Computed values

r²SCAN gives CuGeNiSr (P6$_{3}$mc, #186) a DOS within ~0.4 eV of E$_{F}$ of 0.457 states/eV per atom. revTPSS gives B82-Zr2Al (P63/mmc) a DOS within ~0.4 eV of E$_{F}$ of 0.953 states/eV per atom. HSE06 gives RhV$_{2}$ (C2/m, #12) a DOS within ~0.4 eV of E$_{F}$ of 0.622 states/eV per atom. r²SCAN predicts that Al$_{4}$NiPt (P4/mmm, #123) (m/n superlattice, m = 1, n = 1) has a DOS within ~0.4 eV of E$_{F}$ of 0.402 states/eV per atom.